Computed values

r²SCAN predicts that C on Si's site with added F near the interface of nitrided SiO2 on the polar faces of 4H-SiC (depth 3.2 Å into 4H-SiC measured from interface 1, the (0001) Si face of 4H-SiC facing nitrided SiO2) (remark: one site in one model; not checked against measurements) has a ΔEb (positive if bound) with respect to F_i 7.3 Å deep in the 4H-SiC, EF at midgap(4H-SiC) of 1.94 eV and a F trapping energy relative to the F interstitial 7.3 Å into 4H-SiC (positive = bound), EF = EC of 4H-SiC of 0.71 eV.